Calculated properties

transition-state theory on ωB97M-V//r2SCAN+rVV10 run on amorphous HfO2 with 6.7 OH per nm², reaction HfCl4 → HfCl3* + Cl* at a full inhibitor layer of octylphosphonic acid (bound by OctPO3H2 + OH* → PC8H17O3* + H* + H2O; 5.0 per nm²), 1.19 nm² cell, gas at 10 Pa (remark: not checked against measurements; from a constrained structure, not a true saddle; one patch of a glass that a learned potential made; the reference layer relaxed to a lower form; with estimated vibrations) finished: log10[k(250 °C)/s⁻¹] for the adsorbed precursor state reacting = -15.3
transition-state theory on optB88-vdW//r2SCAN+rVV10 run on non-crystalline SiO2 with 4.1 surface OH groups per square nanometer, reaction [C6H5O]* + Ru(EtCp)2 → EtCp* + [C6H5O]Ru(EtCp) (Ru(EtCp)2 = bis(ethylcyclopentadienyl)ruthenium) at a full inhibitor layer of phenol (bound by phenol + OH* → C6H5O* + H2O; 4.1 per nm²), 1.45 nm² slab cell, gas phase at 10 Pa (remark: not checked against measurements; from a constrained structure, not a true saddle; one patch of a glass that a learned potential made; the final products' energy is unknown; the slab has a lower form; with estimated vibrations) finished: log10 of the net rate per site in s⁻¹ at 150 °C, ignoring competing reactions = -58.3, log10 of the net rate per site in s⁻¹ at 250 °C, ignoring competing reactions = -47.8, log10 of the net rate per site in s⁻¹ at 350 °C, ignoring competing reactions = -40.7
transition-state theory on rev-vdW-DF2//r2SCAN+rVV10 run on non-crystalline InGaZnO4 with 6.9 surface OH groups per square nanometer, reaction O-H* + Ru(EtCp)2 → O-Ru(EtCp)* + EtCpH (Ru(EtCp)2 = bis(ethylcyclopentadienyl)ruthenium) at a full inhibitor layer of aniline (bound by aniline + OH* → C6H6N* + H2O; 4.3 per nm²), less one molecule per cell,, 1.16 nm² slab cell, gas phase at 10 Pa (remark: not checked against measurements; a spectator ligand has slipped on or left its metal; an upper limit; crowded by its periodic images; from a constrained structure, not a true saddle; one patch of a glass that a learned potential made; the slab has a lower form; with estimated vibrations) finished: Arrhenius activation energy of the surface reaction starting from the adsorbed state at 250 °C = 3.46 eV, log10[k(250 °C)/s⁻¹] for the adsorbed precursor state reacting = -20.7
optB88-vdW//r2SCAN+rVV10 run on clean TiN(100) surface, reaction Mo(CO)6 → Mo(CO)5* + CO* at a full inhibitor layer of butylamine (bound by BuNH2 → C4H10N* + ½ H2; 5.6 per nm²), simulation cell cross-section 1.78 nm² (remark: not checked against measurements; from a constrained structure, not a true saddle; its electronic state is in doubt) finished: activation barrier relative to the adsorbed state = 4.18 eV
transition-state theory on r2SCAN+rVV10 run on non-crystalline Ta2O5 with 4.7 surface OH groups per square nanometer, reaction C2H5O* + H2 → EtOH + H* at a full inhibitor layer of ethanol (bound by EtOH + OH* → C2H5O* + H2O; 4.7 per nm²), 1.27 nm² slab cell, gas phase at 10 Pa (remark: this method missed its lab check on layers' densities and losses; a higher saddle may lie on the way; an unconfirmed saddle; one patch of a glass that a learned potential made; the loss may only thin the layer; the slab has a lower form; with estimated vibrations) finished: log10 of the net rate per site in s⁻¹ at 150 °C, ignoring competing reactions = -16.5, log10 of the net rate per site in s⁻¹ at 250 °C, ignoring competing reactions = -12.0, log10 of the net rate per site in s⁻¹ at 350 °C, ignoring competing reactions = -9.0, log10 of the net rate per site in s⁻¹ at 450 °C, ignoring competing reactions = -6.9
transition-state theory on r2SCAN+rVV10 run on amorphous Al2O3 with 7.2 OH per nm², reaction C5H7O2* + H2O → Hacac + OH* at a full inhibitor layer of acetylacetone (enol) (bound by Hacac + OH* → C5H7O2* + H2O; 3.6 per nm²), 1.11 nm² cell, gas at 10 Pa (remark: this method missed its lab check on layers' densities and losses; one patch of a glass that a learned potential made; the loss may only thin the layer; the slab has a lower form; the top comes before the co-reactant splits) finished: log10 of the net rate per site in s⁻¹ at 150 °C, ignoring competing reactions = -4.7, log10 of the net rate per site in s⁻¹ at 250 °C, ignoring competing reactions = -3.5, log10 of the net rate per site in s⁻¹ at 350 °C, ignoring competing reactions = -2.6, log10 of the net rate per site in s⁻¹ at 450 °C, ignoring competing reactions = -2.0
r2SCAN+rVV10 run on clean (110) surface of tungsten, reaction Hf(NMe2)4 → C8H23HfN4* + H* (by C-H scission; Hf(NMe2)4 = tetrakis(dimethylamido)hafnium) at a full inhibitor layer of diethyl disulfide (bound by Et2S2 → 2 C2H5S*; 2.7 per nm²), less one molecule per cell,, simulation cell cross-section 1.48 nm² (remark: not checked against measurements) finished: E(adsorbed products) − E(separated reactants) = -1.53 eV
transition-state theory on rev-vdW-DF2//r2SCAN+rVV10 run on clean (110) surface of molybdenum, reaction Si(OH)(OtBu)3 → Si(OtBu)3* + OH* (Si(OH)(OtBu)3 = tris(tert-butoxy)(hydroxy)silane) at a full inhibitor layer of (dimethylamino)trimethylsilane (bound by SiMe3(NMe2) → SiC5H14N* + ½ H2; 2.0 per nm²), less one molecule per cell,, 1.54 nm² slab cell, gas phase at 10 Pa (remark: not checked against measurements; from a constrained structure, not a true saddle; with estimated vibrations) finished: Arrhenius activation energy of the surface reaction starting from the adsorbed state at 250 °C = 1.07 eV, log10[k(250 °C)/s⁻¹] for the adsorbed precursor state reacting = 2.7, base-10 logarithm of the reverse rate coefficient in s⁻¹ at 250 °C = 3.1, log10(forward TOF / s⁻¹) at 250 °C, without the back reaction = -3.0